## monoclinic Hf2Ti2NbN5 (hafnium titanium niobium nitride) [Cm, No. 8]
LAK results
remark: doubtful: it includes the strain energy of another functional's geometry
enthalpy of formation: -1.66 eV per atom

## monoclinic Ag2PbSiS4 [C2/m, No. 12]
PBE results
remark: doubtful: the gap is so narrow that the bands may be inverted
hole effective mass mh* harmonically averaged over directions: 0.315 m_0